{"compound": "diamond cubic Si", "system": "substitutional Pt impurity, q = +1, S = 1/2, approximately C_3v symmetry", "method": "HSE06 hybrid DFT", "net spin on all the Pt atoms [electrons]": 0.20, "net spin on all the Si atoms [electrons]": 0.80}